First-principles data

Crystal; Space group; Method; Result
AgIn3P2Se2; P-4m2; r²SCAN; "rms displacement along one axis (P, 0 K) 5.0 pm; rms displacement along one axis (P, 300 K) 10.2 pm; rms displacement along one axis (Se, 0 K) 4.7 pm; rms displacement along one axis (Se, 300 K) 13.9 pm; rms displacement along one axis (Ag, 0 K) 5.9 pm; rms displacement along one axis (Ag, 300 K) 21.8 pm"
Na6SnCl8; Fm-3m; r2SCAN+rVV10; "highest phonon frequency 255 cm-1; highest longitudinal phonon frequency at gamma 255 cm-1; mean phonon frequency 140 cm-1; Debye temperature of the mean phonon frequency 269 K; widest phonon gap 0 cm-1; zero point energy 26.1 meV/atom"